Lu2 O1 Se2 (Pnma) / hybrid DFT (HSE06) / calculated smallest direct gap 2.68 eV
Ir1 P1 Se1 (P213) / hybrid DFT (HSE06) / calculated smallest direct gap 2.75 eV
Ag2HgBr4 (Cmmm) / hybrid DFT (HSE06) / calculated smallest direct gap 1.78 eV
double perovskite NaBa2ReO6 / hybrid DFT (HSE06) / calculated smallest direct gap 3.35 eV